DFT results

Task: estimate the RPBE//rev-vdW-DF2 result for NiCp(NO) adsorbed on Ni/Si-terminated NiSi(111) precovered with 2.6 H per nm² (1.16 nm² cell) (remark: the same calculation in rev-vdW-DF2 missed its lab check on clean surfaces).
Answer: adsorption energy (negative if bound) -0.52 eV and change in adsorption energy from the clean surface (positive if weaker) 0.81 eV

Task: estimate the r2SCAN+rVV10 result for CHF$_3$/chlorinated m-HfO$_2$(-111) with 2.3 terminal + 6.9 bridging Cl nm⁻² (coverage 0.76 per nm², intact) (remark: not checked against measurements).
Answer: adsorption energy (negative if bound) -0.26 eV